* Cl-Si(111) with one Si-Cl bond on each topmost Si atom, one impact of a neutral 25 eV Ar atom, θ$_{i}$ = 0°, b = 1.72 Å from Cl at +2.1 Å and 1.72 Å from Si at 0 Å relative to the top, T$_{slab}$ = 0 K, depth positive below the host's top atom and negative above: r²SCAN molecular dynamics (remark: one trajectory, not a mean) rise in potential energy 1.2 fs into the simulation -0.02 eV, rise in potential energy 7.1 fs into the simulation 0.04 eV, rise in potential energy 13 fs into the simulation 0.61 eV, rise in potential energy 19.1 fs into the simulation 2.86 eV, rise in potential energy 25.7 fs into the simulation 5.89 eV, rise in potential energy 32.9 fs into the simulation 5.52 eV